First-principles data

[r²SCAN] Y2Pt3Si in R-3m, No. 166: ΔHf = -1.19 eV per atom
[r²SCAN] Mg5Pd3Zn in P63/mcm, No. 193: average volume per atom = 16.8 Å³/atom
[HSE06] NiSnF4 in C2, No. 5: maximum magnitude of the atomic-sphere moment μ(Ni) = 1.75 μB
[r²SCAN] Mg3Pd2Ga in Fd-3m, No. 227: R at λ = 450 nm = 63 %, R at λ = 550 nm = 68 %, R at λ = 633 nm = 67 %, R at λ = 650 nm = 66 %
[r²SCAN] Mg2Ir2AgZn5 in P4/mbm, No. 127: ρ × λ (worst axis) = 31.0 ×10⁻¹⁶ Ω m²
[r²SCAN] Mg7Pd2Ag in P3m1, No. 156: principal component of the electric field gradient at the silver site = 3.83 ×10²¹ V/m², Ag-site field-gradient asymmetry parameter = 0.00
[r²SCAN] FrTe2O6 in R-3m, No. 166: electron band mass = 0.26 m_0
[r²SCAN] Y2Ni2Cu3 in C2/m, No. 12: ΔHf = -0.23 eV per atom
[r²SCAN] ScHfGa6 in P4/mmm: C_abs/V of a small sphere in water (400–700 nm) = 11 μm²/μm³, C_abs/V of a small sphere in water (700–1350 nm) = 4.5 μm²/μm³
[r2SCAN+U] Li2Mn2OF6 in P-1, No. 2: total magnetic moment per atom = 0.73 Bohr magnetons per atom
[r2SCAN+rVV10 shifted to the HSE06 gap] KLiRuCl6 in P-31c: n∞ = 1.95, optical dielectric constant = 3.80, RI at 589 nm = 1.45, birefringence in the long-wavelength limit = 0.062, optical birefringence at 589 nm = 0.300, direct absorption edge (α = 1 μm⁻¹) = 1.79 eV
[HSE06] CsTlAg2Br4 in I222, No. 23: theoretical smallest valence-to-conduction band separation at the same k-point = 3.79 eV, theoretical electronic band gap Eg with SOC included = 3.06 eV, theoretical direct band gap with SOC = 3.42 eV
[r²SCAN] TmCu2In in Fm-3m: bare intraband plasma frequency ħω_p = 5.22 eV, lowest plasmon frequency = 13.61 eV, solar absorptance of an opaque sample = 43 %, daylight transmission at 10 nm thickness = 26 %, avg. Im ε_inter for λ from 800 to 2500 nm = 20
[r²SCAN] LaMg2Ga6 in P6/mmm: La 5d electron count per atom (filled states) = 2.2, La 5d-band center vs. EF (occupied states) = -2.39 eV, La 4f electron count per atom (filled states) = 0.1, La 4f-band center vs. EF (occupied states) = -1.81 eV, Ga 4s electron count per atom (filled states) = 1.0, Ga 4s-band center vs. EF (occupied states) = -7.04 eV
[r²SCAN] Sr3AgAl4 in Pmmn, No. 59: hyperbolic bandwidth = 0.18 eV, avg. Im ε_inter for λ from 800 to 2500 nm = 23
[HSE06] Ca3Mn2CmO8 in P4mm, No. 99: theoretical Eg (one spin channel) = 3.75 eV